Calculations on the polar Pca2₁ phase of ZrO2 with 6.25 cat.% Y and compensating vacancies on 1.56% of O sites ((111) epitaxial film, -1% biaxial strain, alloy modeled by one Zr30Y2O63 SQS) with r²SCAN+rVV10 yield a volume per cation of 33.90 Å3, an average anion off-centering along the polar direction, relative to the fluorite sites of 0.274 Å and an average in-plane stress (positive = tensile, negative = compressive) of -3.5 GPa.